{"compound": "monoclinic WGeSi", "space_group": "Cm", "method": "PET-OMat-S (machine-learned potential)", "remark": "without LO-TO splitting", "highest Γ-point phonon frequency [cm⁻¹]": 383}
{"compound": "cubic ScGe2TaO6", "space_group": "Fm-3m", "system": "under an applied pressure of 1.5 GPa", "method": "GGA-PBEsol", "remark": "doubtful", "hole effective mass (harmonic mean over directions) [m0]": 1.545}
{"compound": "rhombohedral InAsNi2O6", "space_group": "R3", "system": "using the InSbNi2O6 cell parameters", "method": "CHGNet 0.3.0 (machine-learned potential)", "minimum optical phonon frequency ω_min at the Γ point (imaginary modes negative) [cm⁻¹]": 89.53}
{"compound": "HfSSe", "system": "2D form, uniaxial strain εxx = +3.2%, x ∥ shortest lattice vector", "method": "MACE-MPA-0 (machine-learned potential)", "strain energy Es [meV atom⁻¹]": 8.284, "σ2D (uniaxial, tensile positive) [N/m]": 2.023}
{"compound": "hexagonal ThIrGa", "space_group": "P-62m", "method": "LAK", "DOS near EF (about ±0.2 eV) [states/eV per atom]": 0.559}
{"compound": "triclinic Sn2SiGeSe8", "space_group": "P-1", "system": "under an applied pressure of 4 GPa", "method": "GGA-PBEsol", "cell parameter a [Å]": 6.129, "length of lattice vector b [Å]": 6.196, "cell length c [Å]": 7.095, "mass density [g cm⁻³]": 5.988, "average nearest-neighbor distance ⟨dNN⟩ [Å]": 2.511, "shortest center-to-vertex distance in the Se coordination polyhedron [Å]": 2.364}
{"compound": "cubic CoPt", "space_group": "Pm-3m", "method": "GGA-PBE", "DOS near EF (about ±0.2 eV) [states/eV per atom]": 1.665, "DOS spin polarization near EF [%]": -86.80, "largest single-site spin moment (m_max) [μ_B]": 1.970, "observed": "CoPt (CuAuI type, P4/mmm): ordered moment 1.6 μB (for Co, atomically ordered)"}
{"compound": "monoclinic Y2GaAlN4", "space_group": "P2/m", "system": "using the Y2ScAlN4 cell parameters", "method": "PBE0", "calculated energy band gap [eV]": 3.0}
{"compound": "tetragonal In2CrF4", "space_group": "I4/mmm", "method": "r²SCAN", "magnetic moment [μB per atom]": 0.5}
{"compound": "Ge3N4", "space_group": "P31c", "method": "r²SCAN", "remark": "doubtful", "hole effective mass (harmonic mean over directions) [m0]": 1.363}
{"compound": "orthorhombic RbCeOSe", "space_group": "Pmm2", "system": "+2.4% equibiaxial strain in (001)", "method": "GGA-PBEsol", "cell parameter a [Å]": 4.048, "length of lattice vector b [Å]": 5.548, "cell length c [Å]": 5.492, "mass density [g cm⁻³]": 4.315, "average nearest-neighbor distance ⟨dNN⟩ [Å]": 2.573, "shortest center-to-vertex distance in the O coordination polyhedron [Å]": 2.192}
{"compound": "rhombohedral GeSi4C5", "space_group": "R3m", "system": "using the SnSi4C5 cell parameters", "method": "GFN1-xTB (tight binding)", "CBM effective mass [m0]": 0.59}